First-principles data

## vapor-phase exchange reaction of Ti(CH$_{3}$)Cl$_{3}$ with SiH$_{3}$N(CH$_{3}$)$_{2}$ yielding Ti(N(CH$_{3}$)$_{2}$)(CH$_{3}$)Cl$_{2}$ and SiH$_{3}$Cl
ωB97M-V//ωB97X-D3(BJ) results
κ$_{Eckart}$ (highest TS, 100 °C): 1
κ$_{Eckart}$ (highest TS, 200 °C): 1
κ$_{Eckart}$ (highest TS, 300 °C): 1
κ$_{Eckart}$ (highest TS, 400 °C): 1

## rhombohedral YOF (space group R$\bar{3}$m), N-for-O substitution
DFT-r2SCAN results
unpaired-electron count n$_{unp}$ at a net charge of +5: 0.0
unpaired-electron count n$_{unp}$ at a net charge of +4: 1
unpaired-electron count n$_{unp}$ at a net charge of +2: 1
unpaired-electron count n$_{unp}$ at a net charge of +1: 0.0
unpaired-electron count n$_{unp}$ at a net charge of 0: 1
unpaired-electron count n$_{unp}$ at a net charge of -1: 0.0